Calculated properties

According to PET-OMat-S (machine-learned potential), tetragonal ordered W₀.₅Mo₀.₅Pt [P4/mmm] has a bulk elastic modulus of 270 GPa.
At the GGA-PBEsol level, BaIn2Te2Se2 [C2] shows a bulk elastic modulus of 26 GPa.